formula & symmetry & system & functional & remark & result \\
\hline
cubic ZnSe & F-43m, #216 & slip by 1/6[11-2] on (111), glide set, 2% biaxial compressive strain in the slip plane & r2SCAN & not checked against measurements & unstable stacking fault energy (relaxed only along the normal) 781 mJ/m²; fraction of the slip at the energy's maximum (relaxed only along the normal) 0.5; greatest restoring stress (relaxed only along the normal) 11.54 GPa; fault energy after the whole slip (relaxed only along the normal) 13.2 mJ/m² \\
cubic GaP & F-43m, #216 & slip by 1/2[1-10] on (111), shuffle-type slip, 10×10²⁰ e⁻/cm³ of free carriers & PBEsol on r²SCAN geometries & not checked against measurements & unstable stacking fault energy (relaxed only along the normal) 1061 mJ/m² \\
ZnTe & F-43m & slip by 1/2[1-10] on (111), in the shuffle set, under 3% tensile strain along the plane's normal, counting the work against that constant stress & HSE06 on r²SCAN geometries & not checked against measurements & unstable stacking fault energy (relaxed only along the normal) 716 mJ/m² \\
ZnO & P63mc & slip by 1/3[1-100] on (0001), in the glide set, under 2% tensile biaxial strain in the plane & PBEsol on r²SCAN geometries & not checked against measurements & unstable stacking fault energy (relaxed only along the normal) 887 mJ/m²; fault energy after the whole slip (relaxed only along the normal) 82.6 mJ/m² \\
hexagonal SiC & P63mc, #186 & slip by 1/3[2-1-10] on (0001), shuffle-set slip & r2SCAN & not checked against measurements & unstable stacking fault energy (also relaxed sideways) 3973 mJ/m²; fraction of the slip at the energy's maximum (also relaxed sideways) 0.5 \\
hexagonal Os & P63/mmc, #194 & slip by 1/3[-12-10] on (10-11) & PBEsol on r²SCAN geometries & not checked against measurements & unstable stacking fault energy (relaxed only along the normal) 2271 mJ/m² \\
InAs & P63mc & slip by 1/3[-1-123] on (11-22), between atomic planes 1.38 Å apart & LDA on r²SCAN geometries & not checked against measurements & unstable stacking fault energy (relaxed only along the normal) 1421 mJ/m² \\
cubic NbC & Fm-3m, #225 & slip by 1/2[110] on (001) & LDA on r²SCAN geometries & not checked against measurements & unstable stacking fault energy (relaxed only along the normal) 2525 mJ/m² \\
cubic BAs & F-43m, #216 & slip by 1/6[11-2] on (111), cut through the narrowly spaced double layer, i.e. the glide set & LDA on r²SCAN geometries & not checked against measurements & unstable stacking fault energy (relaxed only along the normal) 2448 mJ/m²; fault energy after the whole slip (relaxed only along the normal) 30.2 mJ/m² \\
Si & P63/mmc & slip by 1/3[-12-10] on (10-10), between atomic planes 2.21 Å apart & HSE06 on r²SCAN geometries & not checked against measurements & unstable stacking fault energy (relaxed only along the normal) 2000 mJ/m² \\
Ru & P63/mmc & slip by 1/3[-12-10] on (10-10), under 2% compressive biaxial strain in the plane & PBEsol on r²SCAN geometries & not checked against measurements & unstable stacking fault energy (relaxed only along the normal) 1095 mJ/m² \\
hexagonal BeO & P63mc, #186 & slip by 1/3[-12-10] on (10-10), glide-plane interlayer distance 1.55 Å, biaxially compressed by 2% parallel to the slip plane & r2SCAN & not checked against measurements & unstable stacking fault energy (relaxed only along the normal) 2598 mJ/m²; fraction of the slip at the energy's maximum (relaxed only along the normal) 0.5; greatest restoring stress (relaxed only along the normal) 33.15 GPa \\